Simulation summary

Formula	Space group	System	Functional	Remark	Result
monoclinic indium gallium zinc oxide InGaZnO4	P2/m	oxygen–gallium divacancy, Ga and Zn ordered in rows, charge 0, spin 1/2, on the O site with 2 Ga and 2 Zn at a mean 1.99 Å, about C1 symmetry, nucleus: O with 1 Ga at 1.88 Å and 1 Zn at 1.99 Å, with the most spin	HSE06	-	¹⁷O HFC principal value Aii (lowest in magnitude) 76.5 MHz; ¹⁷O HFC principal value Aii (second largest in magnitude) 77.7 MHz; ¹⁷O A-tensor eigenvalue of largest magnitude -294 MHz; core contribution to the ¹⁷O Fermi contact term 106 MHz
a-Ga2O3	-	Ga atom (bonded to 4 O; 3.03 Å from the defect) at interstitial H (charge -1; as H on metal; nearest metals Ga at 1.5 Å, Ga at 3.0 Å, Ga at 3.1 Å, Ga at 3.1 Å and Ga at 3.2 Å)	r2SCAN	not checked against measurements; a learned potential made the glass; usually not the lowest form at this charge; without the cell's charged background, about 0.2 eV higher per unit of positive charge; with the core hole its sign may differ	initial-state Ga 1s binding energy relative to the average for gallium in the defect-free film -0.14 eV; initial-state gallium 1s core-electron binding energy minus that of the same atom without the defect -0.06 eV
Be/O co-substituted wurtzite Al0.67Sc0.33N (8.33% of cation sites Be, 8.33% of anion sites O)	-	σ = 0, Al28Sc16Be4N44O4 SQS (one configuration), homogeneous P reversal, wurtzite → h-BN-like → inverted wurtzite	r2SCAN	not checked against measurements	ferroelectric switching energy barrier 101.1 meV per formula unit; E_reversed − E_initial (dopants fixed in place) 5.9 meV per formula unit; switched charge density along c divided by two (Ps) 104.4 μC/cm²
reaction SiHFI⁺(g) → SiHI⁺(g) + F(g)	-	-	ωB97M-V//ωB97X-D3(BJ)	not checked against measurements	dissociation energy (T = 0 K) 6.07 eV
reaction cyclo[C(CH2CH3)CH2CHCHCHCH]* → PhEt* + H* on Ru(10-11)	-	PhEt: ethylbenzene	harmonic transition-state theory on optB88-vdW//rev-vdW-DF2	the same calculation in rev-vdW-DF2 missed its lab check on barriers	log10(kf/s⁻¹) at 200 °C 10.5; log10(kf/s⁻¹) at 300 °C 11.0; log10(kf/s⁻¹) at 400 °C 11.4; log10 of the site-normalized backward rate constant in s⁻¹ at unit coverages, 300 °C 4.0
the gas-phase dissociation MoO2Cl2(AsH3) → MoO2Cl2 + AsH3	-	-	B2GP-PLYP-D3(BJ)//ωB97X-D3(BJ)	not checked against measurements	bond dissociation energy (BDE) at 0 K 0.22 eV
gas-phase DEA channel ScH2(OH) + e⁻ → ScH2⁻ + OH	-	-	CCSD(T)//ωB97X-D3(BJ)	not checked against measurements	thermochemical onset at 0 K 5.01 eV
the product complex of the gas-phase reaction Hf(N(CH3)2)3Cp + SiH(NH2)3 → HfH(N(CH3)2)2Cp + Si(NH2)3(N(CH3)2)	-	singlet; second reactant: a molecular model of a hydride on nitride; surface modeled: silicon nitride	PBE0-D3(BJ)//ωB97X-D3(BJ)	not checked against measurements	H(298 K) − ΣH(free reactants, 298 K) -23.9 kJ mol⁻¹
Ge(CF3)⁻ formation by electron attachment to gas-phase GeH(CF3) with loss of a neutral hydrogen atom	-	-	B2GP-PLYP-D3(BJ)//ωB97X-D3(BJ)	not checked against measurements	thermochemical onset at 0 K 1.12 eV
gaseous phosphoryl chloride (POCl3)	-	P atom (bonded to O and 3 Cl), single molecule in vacuum	HSE06 ΔSCF on r2SCAN+rVV10 geometries	-	P 2p3/2 ionization potential (IP, relative to vacuum, aligned to one experimental line) 141.15 eV; ΔEB(P 2p3/2) relative to P bound to 3 H in PH3(g) 4.11 eV
a (101) superlattice of rutile TiO2 and SiO2	-	1 and 1 cation planes in turn, stress-free, space group P21, the ideal rutile cell's axes, single domain at 0 K and fixed strain	LDA	the same calculation in r2SCAN+rVV10 missed its lab check; the cell is polar, so this may be a frozen ferroelectric's response; undoped rutile TiO2 comes out much too soft	dielectric constant κ normal to the layers, averaged over the field range ±1 MV/cm 34.8; induced dipole moment per unit volume perpendicular to the layers at 1 MV/cm 2.99 μC/cm²; dielectric energy density under a field of 1 MV/cm applied normal to the layers 1.50 J/cm³
single adatom of Ru on Cu(111) with one quarter of its top-layer sites taken by Ga	-	-	r2SCAN+rVV10	the added element's arrangement is assumed	nearest-neighbor Cu distance at the lowest-energy site 2.40 angstrom; height above the topmost atom of the clean surface at the most stable adsorption site 1.68 angstrom; QTAIM (Bader) charge at the minimum-energy site 0.00 e; abs(ms) of the adatom from Hirshfeld partitioning, lowest-energy adsorption site 2.30 μ_B
gaseous ReF	-	name: rhenium monofluoride	CCSD(T)//ωB97X-D3(BJ)	not checked against measurements	vertical detachment energy of the anion 1.73 eV
the gas-phase dissociation Hf(NCO)4⁺ → Hf(NCO)3 + NCO⁺	-	-	ωB97M-V//ωB97X-D3(BJ)	not checked against measurements	dissociation energy (T = 0 K) 6.42 eV
zinc-blende BP	F-43m	Sn on the B site	r2SCAN	-	Bader charge of the Sn atom in charge state +1 1.02 e
Mo self-diffusion in bulk Mo	-	-	rev-vdW-DF2	the same calculation in r2SCAN missed its lab check	Q (formation + migration) 4.05 eV